Calculated properties

r2SCAN meta-GGA predicts that palladium monosilicide in Pm-3m, no. 221 has a DOS near EF (about ±0.2 eV) of 0.315 states/eV per atom and a Fermi velocity averaged over the Fermi surface of 9.608 10⁵ m/s.

HSE06 hybrid DFT gives Ca4Sn2TeSe5 in C2/m a density of 4.561 g cm⁻³, an average nearest-neighbor distance of 2.980 angstrom, a lattice parameter a of 22.33 angstrom, a lattice constant b of 4.280 angstrom, a length of lattice vector c of 7.435 angstrom and an interaxial angle β in the conventional cell of 109.4 degrees.

vdW-DF-cx gives Ti5MoCo4 in P4/mmm, no. 123 (remark: doubtful: it includes the strain energy of another functional's geometry) a ΔEf of -0.4 eV atom⁻¹.

r2SCAN meta-GGA gives K3Zn2F7 in I4/mmm (+1.6% biaxial strain in the (100) plane) a static dielectric constant of 8.